Simulation summary

Q: What does GFN1-xTB (tight binding) give for Ga₃AlN₄ (P3m1) ((0001) in-plane biaxial strain of +3%, no out-of-plane cell relaxation)?
A: The strain-induced change in total energy is 15.84 meV/atom and the average in-plane stress (σ_xx + σ_yy)/2 (tensile > 0) is 6.147 GPa.

Task: estimate the MACE-MPA-0 (machine-learned potential) result for FeCoW₂O₈ (P2) (+3% (001) biaxial strain).
Answer: strain-induced change in total energy 12.09 meV/atom and average in-plane stress (σ_xx + σ_yy)/2 (tensile > 0) 5.105 GPa

Q: What does PBE+D3(BJ) give for MgZnSn₂O₆ (R3) (-2.4% (0001) biaxial strain)?
A: The strain-induced change in total energy is 14.94 meV/atom and the average in-plane stress (σ_xx + σ_yy)/2 (tensile > 0) is -8.658 GPa.

Q: What does MACE-MPA-0+D3(BJ) (machine-learned potential) give for Cd₂SSe (Cm) (+0.5% (100) biaxial strain)?
A: The strain-induced change in total energy is 0.212 meV/atom and the average in-plane stress (σ_xx + σ_yy)/2 (tensile > 0) is 0.254 GPa.

Q: What does GFN1-xTB (tight binding) give for willemite-II silicon nitride (-1.5% (110) biaxial strain)?
A: The strain-induced change in total energy is 6.065 meV/atom and the average in-plane stress (σ_xx + σ_yy)/2 (tensile > 0) is -6.320 GPa.

Task: estimate the GFN1-xTB (tight binding) result for GeSi₅N₈ (I4̄) (uniaxially strained by +1.5% along [110]).
Answer: strain-induced change in total energy 2.035 meV/atom and uniaxial normal stress (compression negative) 4.112 GPa

Q: What does DFT (PBEsol) give for paraelectric LiNbO3 (R-3c) (-1% biaxial strain in the (11-20) plane)?
A: The strain-induced change in total energy is 2.440 meV/atom and the average in-plane stress (σ_xx + σ_yy)/2 (tensile > 0) is -3.307 GPa.

Task: estimate the PBE+D3(BJ) result for trigonal Te (P3121) (+3% shear strain between [1-100] and [0001]).
Answer: strain-induced change in total energy 4.592 meV/atom and shear stress σ_s 1.578 GPa

Q: What does PET-OMAD-S (machine-learned potential) give for Al₃PAs₂ (Imm2) (uniaxially strained by +2% along [010], zero transverse strain)?
A: The strain-induced change in total energy is 3.469 meV/atom and the uniaxial normal stress (compression negative) is 2.490 GPa.

Task: estimate the PET-OMat-S (machine-learned potential) result for CdZnSe₂ (P3m1) (uniaxially strained by -1% along [11̄00]).
Answer: strain-induced change in total energy 0.399 meV/atom and uniaxial normal stress (compression negative) -0.487 GPa

Task: estimate the PET-OMat-S (machine-learned potential) result for CuInW2O8 (C2/c) (+2.25% shear strain between [001] and [010]).
Answer: strain-induced change in total energy 1.260 meV/atom and shear stress σ_s 1.449 GPa

Task: estimate the GFN1-xTB (tight binding) result for Sn₃Ge₅ (Cm) (+2.25% shear deformation between [010] and [100]).
Answer: strain-induced change in total energy -9.214 meV/atom and shear stress σ_s 0.845 GPa

Q: What does rigid-ion Morse (force field) give for GeSi₂O₆ (C2) ((001) in-plane biaxial strain of +1%, no out-of-plane cell relaxation)?
A: The strain-induced change in total energy is 0.621 meV/atom and the average in-plane stress (σ_xx + σ_yy)/2 (tensile > 0) is 0.712 GPa.

Q: What does PET-OMat-S (machine-learned potential) give for CaMg₄Y (P6̄m2) (-0.8% (0001) biaxial strain)?
A: The strain-induced change in total energy is 0.813 meV/atom and the average in-plane stress (σ_xx + σ_yy)/2 (tensile > 0) is -0.617 GPa.

Task: estimate the PET-MAD-S 1.6+D3(BJ) (machine-learned potential) result for Ba₂SnPbO₆ (Fm3̄m) ((001) in-plane biaxial strain of +2%, no out-of-plane cell relaxation).
Answer: strain-induced change in total energy 11.82 meV/atom and average in-plane stress (σ_xx + σ_yy)/2 (tensile > 0) 6.037 GPa

Q: What does SevenNet-l3i5 (machine-learned potential) give for W₃MoO₁₂ (P4/mmm) (uniaxially strained by -1% along [001])?
A: The strain-induced change in total energy is 2.638 meV/atom and the uniaxial normal stress (compression negative) is -5.968 GPa.